DFT results

- Cs2NiSF6 (I4/mmm, no. 139): r2SCAN+U minimum nickel–fluorine bond distance d_min 1.90 angstrom, minimum sulfur–fluorine bond distance d_min 1.92 angstrom, minimum cesium–fluorine bond distance d_min 2.96 angstrom